First-principles data

| Compound | Symmetry | System | Functional | Result | experiment |
|---|---|---|---|---|---|
| NaCo2ThN2 | P-4m2, tetragonal | - | r2SCAN | density 7.19 g/cm³; energy above competing phases 285 meV/atom; cohesive energy 4.83 eV/atom; states at Fermi level 0.30 per eV per atom | - |
| Zr5CN4 | R-3m | - | r2SCAN | density 7.09 g/cm³; energy above competing phases 14 meV/atom; cohesive energy 7.29 eV/atom; states at Fermi level 0.17 per eV per atom | - |
| La9C56 | C2/m, monoclinic | - | PBEsol | density 4.05 g/cm³; energy above competing phases 25 meV/atom; states at Fermi level 0.25 per eV per atom | - |
| thallium bismuth sulfide | P6_3/mmc, hexagonal | - | r2SCAN | density 7.27 g/cm³; energy above competing phases -18 meV/atom; cohesive energy 3.06 eV/atom | - |
| Ba24Zr3RuO31S | P4mm, tetragonal | - | r2SCAN | density 5.55 g/cm³; cohesive energy 5.56 eV/atom | - |
| Mo2GaB2 | Pmmn, orthorhombic | - | revTPSS | density 8.57 g/cm³; states at Fermi level 0.24 per eV per atom | - |
| Ru32Cu8C | P-3m1, trigonal | NM calculation | r2SCAN | density 11.64 g/cm³; cohesive energy 5.76 eV/atom; states at Fermi level 0.742 per eV per atom | - |
| Fe3CuAl4 | P4/mmm, tetragonal | - | r2SCAN | density 5.49 g/cm³; energy above competing phases 29 meV/atom; cohesive energy 4.25 eV/atom; states at Fermi level 0.31 per eV per atom | - |
| B33 ZrNi | Cmcm, orthorhombic | - | r2SCAN | density 7.52 g/cm³; energy above competing phases -68 meV/atom; cohesive energy 5.63 eV/atom; states at Fermi level 0.49 per eV per atom | cohesive energy = 5.88 eV per atom (B33 (CrB type)) |
| LiMgOF | P4/mmm, tetragonal | - | r2SCAN | density 3.13 g/cm³; energy above competing phases 59 meV/atom; cohesive energy 4.77 eV/atom | - |
| Co2GaAl | Fm-3m, cubic | - | r2SCAN | density 7.73 g/cm³; energy above competing phases 2 meV/atom; cohesive energy 4.32 eV/atom; states at Fermi level 0.21 per eV per atom | - |
| SrBe2As2 | P-3m1, trigonal | - | r2SCAN | density 4.44 g/cm³; energy above competing phases 15 meV/atom; cohesive energy 3.75 eV/atom | - |
| TaMoN | P4/nmm | - | r2SCAN | density 13.06 g/cm³; energy above competing phases 19 meV/atom; cohesive energy 7.01 eV/atom; states at Fermi level 0.23 per eV per atom | - |
| NaMg2Al2PTe4 | P2_1, monoclinic | - | r2SCAN | density 3.64 g/cm³; energy above competing phases 67 meV/atom; cohesive energy 3.26 eV/atom | - |
| BiSeI | P321 | - | rev-vdW-DF2 | density 6.29 g/cm³; energy above competing phases 21 meV/atom | BiSeI (Pnma): density = 7.16 g/cm³ (298 K, X-ray) |
| Ru15RhSi16H | I4mm, tetragonal | NM calculation | r2SCAN | density 8.56 g/cm³; cohesive energy 5.92 eV/atom; states at Fermi level 0.209 per eV per atom | - |